Calculated properties

formula	symmetry	theory	remark	ΔE_mix vs. I4/mmm CdSn2S3 and I4/mmm CdSn2Se3 [meV/atom]
Cd2Sn4Se5S	Cmmm, No. 65	HSE	doubtful: it includes the strain energy of another functional's geometry	2.284
CdSn2Se2S	I4/mmm	SevenNet-l3i5 (machine-learned potential)	doubtful: it includes the strain energy of another functional's geometry	1.448